Calculated properties

Ti₆PdSe₂ (space group P6̄2m, #189); DFT (r2SCAN); ε″ (interband, 0.5 eV) 83; ε″ (interband, 0.75 eV) 60; ε″ (interband, 1 eV) 37; ε″ (interband, 1.25 eV) 46; ε″ (interband, 1.5 eV) 32; ε″ (interband, 2 eV) 23
Rb₂CeSc₂S₆ (space group C2/m, #12); r2SCAN+rVV10 shifted to the HSE06 gap; calculated offset of the absorption onset above the band gap 0.36 eV; threshold energy for direct absorption of 10 per micrometer 3.02 eV; absorption coefficient at 589 nm from direct transitions 0.00 per μm; ideal solar cell efficiency for a 0.5 μm thick absorber with direct absorption only 6.7 %